First-principles data

According to DFT (PBEsol), rhombohedral CsRbSrSe2O8 [R3m, #160] (remark: doubtful: the cell and its end members may not have kept one structure) has an energy of mixing from Rb2SrSe2O8 and Cs2SrSe2O8 in the R-3m structure of 3.299 meV/atom.